Simulation summary

| formula | space group | case | functional | result |
|---|---|---|---|---|
| BaIn$_3$Bi$_2$ | C2/m | (110) facet, 10.6 Å film | HSE06 hybrid DFT | D(E) averaged from about 0.2 eV below to about 0.2 eV above E$_F$ 0.326 states/eV per atom |
| ScPd$_5$Te | P4/mmm | phosphorus atom occupying a tellurium lattice site, 1 in 4 | PBEsol+DMFT | largest local d moment surviving at long times in the paramagnet 0.017 μ_B; largest instantaneous d-shell magnetic moment 0.689 μ_B |
| PtZn$_2$Al | P6$_3$/mmc | neutral platinum-on-zinc antisite defect, 32-atom cell | r2SCAN+SOC | D(E) averaged from about 0.4 eV below to about 0.4 eV above E$_F$ 0.243 states/eV per atom |
| Hf$_4$Zr$_2$TiN$_7$ | R3m | carbon atom occupying a nitrogen lattice site (site 4 of 7), 14.3% C | HSE06 hybrid DFT | D(E) averaged from about 0.4 eV below to about 0.4 eV above E$_F$ 0.252 states/eV per atom |